[hybrid DFT (HSE06)] TiNb2Mo3 [P4/mmm], (110) surface, 6.7 Å film: calculated band gap = 0.00 eV
[DFT (LDA)] ordered GaP0.6As0.4 (100) surface [Imm2, No. 44], 7.8 Å thick film (remark: doubtful: it includes the strain energy of another functional's geometry): surface energy = 0.94 J/m²